With RPBE//r2SCAN+rVV10, we obtain for the etch step (*O)2SiF2 + Cl2(g) → (*O)SiClF2 + *OCl (Cl2 breaking the Si-O back bond) on α-quartz SiO2(0001) with 9.7 F per nm² (1.44 nm² cell) (remark: r2SCAN+rVV10 missed its lab check on barriers; a lower path may exist) an activation barrier (from the adsorbed state) of 2.75 eV, a transition-state energy (relative to the separated reactants) of 2.89 eV, a reverse barrier of 0.29 eV and an overall barrier (largest rise from any state to a later one) of 2.89 eV.

Calculations on an O atom (neighbours Ga at 1.89 Å (which has 4 O), In at 2.06 Å (5 O), In at 2.16 Å (6 O)) in amorphous InGaZnO4 of low density (5.53 g/cm³) (defect-free, quenched sample 6, 1 eV broadening, energy scale calibrated to ZnO's measured peak) with r2SCAN with a full core hole (remark: not checked against measurements; a learned potential made the glass) yield a peak cross-section of the O K-edge absorption (1st of 2 peaks) of 1.25 Mb and a peak cross-section of the O K-edge absorption (2nd of 2 peaks) of 0.90 Mb.